MACE-MPA-0 (machine-learned potential) run on 4H-SiC (P63mc) finished: energy relative to the P3m1 phase = 1.40 meV per atom